crystal, space group, case, lab value, method, result
FeSn, P4/mmm, -, -, DFT-r2SCAN, ΔEf 0.5 eV/atom
Cs2La2(SeO3)(TeO3)I4, "Pm, No. 6", -, -, DFT-HSE06, ΔEf -1.9 eV/atom
lead niobate, "Pbcn, No. 60", -, -, "r2SCAN, harmonic", "minimum optical phonon frequency at q = 0 (r2SCAN, imaginary given as negative) 43 cm^-1; highest Γ-point phonon frequency without LO-TO splitting (r2SCAN) 860 cm^-1; softest cell-doubling zone-boundary phonon in r2SCAN (imaginary frequencies given as negative) 25 cm^-1; largest imaginary phonon frequency (r2SCAN, given as negative, 0 if none) 0 cm^-1; highest phonon frequency calculated with r2SCAN 871 cm^-1; average phonon frequency (r2SCAN) 338 cm^-1"
CuPt-ordered InAs0.5P0.5, "R3m, No. 160", temperature: 300, -, Boltzmann equation in r2SCAN+rVV10, "average κ_lat (r2SCAN+vdW, 300 K) 32.6 W/mK; lattice thermal conductivity along the least conductive direction at 300 K (BTE, r2SCAN) 32.43 W/mK; ratio of κL in the most conductive direction to that in the least conductive at 300 K (Boltzmann transport, r²SCAN) 1.01; average phonon linewidth-to-frequency ratio at 300 K from the Boltzmann transport equation with r2SCAN 0.80 %; r2SCAN BTE coherent share of κ_lat at 300 K 0.00 %"
K2LiVO4, "P2_1/c, No. 14", temperature: 300, -, DFT-r2SCAN, "largest eigenvalue of κ_lat (r2SCAN, phonon BTE, T = 300 K) 0.86 W/mK; directionally averaged lattice thermal conductivity κl at 300 K for a monoisotopic composition (Peierls–Boltzmann equation, r2SCAN) 0.78 W/mK; 4ph scattering rate Γ_4ph normalised by the total rate for heat-carrying modes at 300 K (BTE with r2SCAN force constants) 29.0 %; MFP below which phonons contribute 50% of κ_lat at 300 K (r²SCAN, BTE) 2.4 nm; κL along a at 300 K (BTE, r2SCAN) 0.85 W/mK; r2SCAN lattice thermal conductivity κL in the b direction at 300 K from the phonon Boltzmann equation 0.86 W/mK"
thorium(IV) silicate, "I4_1/amd, No. 141", -, -, DFT-r2SCAN, net magnetic moment μ 0.0 μB per atom
ordered Hg0.5Cd0.25Zn0.25Br2, "R3m, No. 160", -, -, r2SCAN+rVV10, ΔEf -0.8 eV/atom
VTcN4H4 (100) surface, "Pmma, No. 51", -, -, DFT-r2SCAN, ionization potential 2.7 eV
ordered In0.75Ga0.25S, "Pm, No. 6", -, -, DFT-r2SCAN, theoretical density 4.69 g/cm³; formation energy with respect to competing phases 35 meV atom⁻¹; cohesive energy (E_coh) 3.42 eV/atom
spinel nickel orthogermanate, -, -, bulk modulus = 203 GPa, DFT-r2SCAN, bulk modulus B0 210 GPa
MgZnSiO4, "Imma, No. 74", -, -, DFT-r2SCAN, bulk modulus B0 201 GPa
RbLuO2, R-3m, temperature: 300, -, "Boltzmann equation in PET-MAD, on a structure that the potential relaxed and DFT didn't", "MLIP-BTE fraction of phonon thermal conductivity arising from intermode tunneling at 300 K 1.55 %; MLIP-BTE ratio of four-phonon to total scattering for heat-conducting modes at T = 300 K 13.4 %; cutoff MFP giving half of the total lattice thermal conductivity at 300 K by the BTE with a machine-learned force field 23.1 nm; aa component of the lattice thermal conductivity tensor at 300 K (phonon Boltzmann equation, ML interatomic potential) 11.15 W/mK; κL along b at 300 K (BTE, MLIP) 11.15 W/mK; κL along c at 300 K (MLIP-BTE) 5.65 W/mK"
Ag2MgSiTe4, I-4, -, -, DFT-r2SCAN, atomic volume 31 A^3/atom
hexagonal molybdenum(IV) telluride, -, -, -, HSE06 with spin-orbit coupling, difference between the direct and fundamental band gaps (HSE06+SOC) 0.09 eV; HSE06 band gap reduction due to spin-orbit coupling 0.05 eV
Be2SiP2Se, "I-4m2, No. 119", -, -, DFT-r2SCAN, theoretical density 3.07 g/cm³; formation energy with respect to competing phases 10 meV atom⁻¹; cohesive energy (E_coh) 4.20 eV/atom
NaBiSe2, I41/amd, (103) surface, -, r2SCAN+rVV10, surface energy 0.4 J/m²
AgCu2Sc3Se6, "P31m, No. 157", -, -, DFT-r2SCAN, theoretical density 5.32 g/cm³; formation energy with respect to competing phases 33 meV atom⁻¹; cohesive energy (E_coh) 4.42 eV/atom
V3MoN4, "P-6m2, No. 187", -, -, DFT-r2SCAN, G 269 GPa; Young modulus 646 GPa
Ti4N3, "P2/c, No. 13", -, -, linear response in r2SCAN, λ 0.39
Ba6O, "R-3, No. 148", -, -, r2SCAN+rVV10, ΔEf -0.8 eV/atom
Sr3Ta2O8, "C2/c, No. 15", -, -, DFT-HSE06, calculated Eg 5.6 eV
Cs2In2TeS3, C2/c, -, -, DFT-HSE06, calculated minimum direct band gap 2.93 eV
LuW2C3, "P6_3/mmc, No. 194", -, -, DFT-r2SCAN, theoretical density 14.17 g/cm³; formation energy with respect to competing phases 77 meV atom⁻¹; cohesive energy (E_coh) 7.45 eV/atom; DOS at the Fermi level 0.38 per eV per atom
Sr3Mg4Zn2N6, C2/m, -, -, DFT-r2SCAN, atomic volume 14 A^3/atom